Computed values

[PBEsol] Y2Sc3Rh2 in C2/m: density = 5.59 g/cm³, energy above competing phases = 21 meV/atom, states at Fermi level = 1.25 per eV per atom
[r²SCAN] SrReN3 in C2/c: density = 6.21 g/cm³, energy above competing phases = 0 meV/atom, cohesive energy = 5.43 eV/atom
[r²SCAN] BaNi2Si2 in Cmcm: density = 5.23 g/cm³, energy above competing phases = -36 meV/atom, cohesive energy = 4.73 eV/atom, states at Fermi level = 0.31 per eV per atom
[r²SCAN] La₂NCl in R3̄m: density = 6.17 g/cm³, energy above competing phases = -36 meV/atom, cohesive energy = 5.34 eV/atom, states at Fermi level = 0.26 per eV per atom
[r2SCAN+rVV10] LiZnP in F-43m: density = 3.73 g/cm³, energy above competing phases = -132 meV/atom, cohesive energy = 2.93 eV/atom
[r²SCAN] Ca-Ag-Sn compound Ca₃Ag₂Sn in Cmcm: density = 4.52 g/cm³, energy above competing phases = 82 meV/atom, cohesive energy = 2.98 eV/atom, states at Fermi level = 0.30 per eV per atom
[r2SCAN+rVV10] rock-salt calcium monoselenide: density = 3.83 g/cm³, energy above competing phases = -394 meV/atom, cohesive energy = 4.79 eV/atom; vs experiment: density = 3.82 g/cm³, cohesive energy = 185 kcal/mol, or 4.01 eV per atom (six-coordinate structure)
[r²SCAN] low-temperature monoclinic barium bismuth oxide in P2₁/c: density = 7.90 g/cm³, energy above competing phases = -21 meV/atom, cohesive energy = 4.56 eV/atom; vs experiment: BaBiO3 (orthorhombic): density = 7.88 g/cm³
[r²SCAN] Ru-Ir compound RuIr in P6̄m2: density = 17.59 g/cm³, energy above competing phases = 21 meV/atom, cohesive energy = 6.72 eV/atom, states at Fermi level = 0.88 per eV per atom
[r²SCAN] cobalt platinum silicide CoPt₃Si₈ in Pm3̄m: density = 8.01 g/cm³, energy above competing phases = 13 meV/atom, cohesive energy = 5.35 eV/atom, states at Fermi level = 0.15 per eV per atom
[r2SCAN+U] barium bismuth tungsten oxide Ba₇BiW₁₆O₄₈ in P1: density = 7.26 g/cm³, energy above competing phases = 94 meV/atom
[PBEsol] La-Pb compound La₄Pb₃ in I4̄3d: density = 8.39 g/cm³, energy above competing phases = -17 meV/atom, states at Fermi level = 0.11 per eV per atom
[r2SCAN+U] niobium molybdenum oxide NbMoO₄ in Cmmm: density = 5.85 g/cm³, energy above competing phases = 15 meV/atom
[r²SCAN] neptunium disilicide (NpSi₂) in I4₁/amd: density = 8.55 g/cm³, energy above competing phases = -148 meV/atom, cohesive energy = 5.11 eV/atom, states at Fermi level = 0.69 per eV per atom; vs experiment: density = 9.08 g/cm³ (X-ray)
[r2SCAN+U] silver vanadium oxide Ag₇V₁₈O₄₈ in P1: density = 4.42 g/cm³, energy above competing phases = 1 meV/atom
[r²SCAN] MgCu5 in R32: density = 7.64 g/cm³, energy above competing phases = 63 meV/atom, cohesive energy = 3.53 eV/atom, states at Fermi level = 0.29 per eV per atom